* adsorbate-free Ge(100) with buckled Ge-Ge dimers in a p(2×2) arrangement, C atom (bonded to H, 2 C and Mg; C-C 1.42 Å, C-Mg 2.33 Å; one of 5 alike) of intact adsorbed MgCp2, surface concentration Γ = 0.78 nm⁻²: HSE06 ΔSCF on r²SCAN+rVV10 geometries (remark: its lab check passed, but had no case like this; partly dissociated, with a bond stretched by over 18%) C 1s core-level binding energy (CLBE, from the surface's pre-adsorption vacuum level, aligned to one measured peak) 289.26 eV
* gaseous BCl2(NiPr2), name: dichloro(diisopropylamino)borane: ωB97M-V//ωB97X-D3(BJ) vertical ionization energy 9.18 eV
* amorphous In-Ga oxide (In:Ga = 1:2), O atom (bonded to 3 In; 3.76 Å from the defect) at an O vacancy holding one H (charge -1; as H on metal; the missing O was bonded to 1 In and 3 Ga; nearest metals Ga at 1.7 Å, Ga at 1.9 Å, Ga at 2.2 Å, In at 2.5 Å and Ga at 3.4 Å): LAK on r²SCAN geometries (remark: such values missed their lab check; a learned potential made the glass; it may ionize in a larger cell; metals trap two of the electrons, and in HSE06 such forms are almost never as stable as charge +1) ¹⁷O NMR quadrupolar coupling parameter C_Q 4.14 MHz
* amorphous indium gallium zinc oxide with an atomic ratio of In:Ga:Zn = 1:1:2, O atom (bonded to 2 Ga and 1 Zn; 2.85 Å from the defect) (the higher in coupling of 2 such) at interstitial H (charge -1; as a hydroxyl; nearest metals Zn at 2.5 Å, Ga at 2.5 Å, Zn at 2.6 Å, Ga at 2.7 Å and Zn at 2.8 Å): LAK on r²SCAN geometries (remark: such values missed their lab check; a learned potential made the glass; metals trap two of the electrons, and in HSE06 such forms are almost never as stable as charge +1; includes a lasting rearrangement of the glass) ¹⁷O NMR quadrupolar coupling parameter C_Q 5.63 MHz